Simulation summary

MACE-MPA-0 (machine-learned potential) run on Mg2LiSc3In2 (P-4m2, no. 115) finished: volume = 22.1 Å³ per atom